DFT results

According to r²SCAN, Ca2Pd2Al3 [C2/m] has a volume-specific absorption cross-section σ_abs/V of a small sphere in H₂O (400–700 nm) of 26 μm²/μm³ and a volume-specific absorption cross-section σ_abs/V of a small sphere in H₂O (700–1350 nm) of 6.3 μm²/μm³.
At the r²SCAN level, Ti2Pd3Au4 [C2/m] (remark: metallic, and in good metals electrons carry most of the heat) shows a B/G ratio of 3.10, a vl of 4.27 km s⁻¹, a shear-wave speed cs of 2.03 km s⁻¹, an average speed of sound of 2.28 km s⁻¹, a Debye temperature of 270 K and a minimal lattice thermal conductivity (k_min) of 0.73 W/m·K.
At the r²SCAN level, NiHf2N2 [I4/mmm] shows an interband contribution to ε2 at 3 eV of 7.5 and an interband contribution to ε2 at 5 eV of 9.1.
According to r²SCAN, Y3Ag5Al6 [Immm] has a ΔHf of -0.37 eV/atom.
At the r²SCAN level, Tm3Cu4Sn4 [Immm] shows a worst-axis ρ0λ of 48.0 ×10⁻¹⁶ Ω m².
According to r²SCAN, LaYPS [R3m] has an avg. Bader charge (La) of 1.62 e, an avg. Bader charge (Y) of 1.84 e, an avg. Bader charge (P) of -1.92 e and an avg. Bader charge (S) of -1.54 e.
At the r2SCAN+rVV10 shifted to the HSE06 gap level, C13H13AgN4O4S [P-1] shows a static refractive index n(0) of 1.85, an electronic dielectric constant of 3.41, a n at 589 nm of 1.91, an optical birefringence (λ → ∞) of 0.448, a birefringence Δn at 589 nm of 0.515 and a V-number of 19.
According to r²SCAN, Y5BS4 [I4/m] has a stiffness matrix element C16 of 20.4 GPa.